Simulation summary

Na₂V₃O₆ (No. 8) by r²SCAN => formation enthalpy -2.47 eV atom⁻¹
Mn2(CO3)(SeO3) (Pmc21) by r²SCAN+U => formation enthalpy -1.61 eV atom⁻¹
CsAuTe (No. 51) by HSE06 => formation enthalpy -0.81 eV atom⁻¹
copper niobium sulfide (Cu₃NbS₄) (No. 23) by r²SCAN+rVV10 => formation enthalpy -0.62 eV atom⁻¹
ordered Na₀.₅Li₂.₅P (No. 166) by LAK => formation enthalpy -0.67 eV atom⁻¹
MgReH₉ (No. 146) by r²SCAN => formation enthalpy -0.13 eV atom⁻¹
Cu(AsF6)F (Imma) by r²SCAN+rVV10 => formation enthalpy -2.15 eV atom⁻¹
K₂Cr₃S₄ (No. 8) by r²SCAN => formation enthalpy -1.06 eV atom⁻¹
LiTaO2 (P63/mmc) by PBE => formation enthalpy -2.36 eV atom⁻¹
MgCd₄TeSe₄ (No. 119) by r²SCAN => formation enthalpy -0.86 eV atom⁻¹
CsFeO₂ (No. 46) by HSE06 => formation enthalpy -1.74 eV atom⁻¹
BaCu₂Pd₄O₈ (No. 65) by r²SCAN => formation enthalpy -0.94 eV atom⁻¹
MnP9F2 (P-3m1) by r²SCAN+rVV10 => formation enthalpy -0.67 eV atom⁻¹
Pb₃ZrO₈ (No. 148) by r²SCAN => formation enthalpy -1.58 eV atom⁻¹
BaPt₃Au₂ (No. 191) by r²SCAN => formation enthalpy -0.56 eV atom⁻¹
B-vanadium(V) oxide by PBE+U => formation enthalpy -2.26 eV atom⁻¹; vs observed: V2O5 (Pmmn): formation enthalpy = -373 kcal/mol (298 K)